Computed values

Crystal & Space group & Case & Theory & Volume [Å³ per atom] \\
\hline
PtCoO2 & R-3m & at 5 GPa & r2SCAN meta-GGA & 10.1 \\
CdHg3O4 & Pm & +2% biaxial strain in the (010) plane & BEEF-vdW & 17.2 \\